Calculated properties

* Mo-O bond breaking by HF2⁻(aq) in MoO3 modeled as a MoO2(OH)-OMoO2OH cluster, 3 additional explicit H₂O, etchant at 1 mol L⁻¹, path starting with binding of the new group at the metal center: ωB97M-V/SMD//B3LYP-D4 (remark: this method missed its lab check; the change with temperature is unreliable; a lower path may exist; the metal has fewer neighbors than in many solids, so may react far more easily than its film; the metal may hold too few waters; ωB97M-V's barriers on metals are below measured ones; forms with a further bridge, which can be much lower, were left out) Gibbs energy of activation at 80 °C taken as the largest increase from the reactants or any preceding minimum 27.8 kJ mol⁻¹, log₁₀(k_TST/s⁻¹) per bond (80 °C, [etchant] = 1 M) 8.8
* the aqueous cleavage of the Si-N bond of Si(OSiH3)3-NHSiH3 (a cluster model of silicon oxynitride) by OH⁻ with N(CH3)4⁺, 3 further explicit waters, etchant at 1 mol/L, its parts already together, associative path: ωB97M-V/SMD//B3LYP-D4 (remark: this method missed its lab check; the change with temperature is unreliable; ωB97M-V's Si-N barriers are far below those from measured etch rates) Gibbs energy of activation at 80 °C taken as the largest increase from the reactants or any preceding minimum 53.0 kJ mol⁻¹, log10 of the pseudo-first-order Eyring rate constant per bond in s⁻¹ at 80 °C and 1 mol/L preassociated etchant 5.0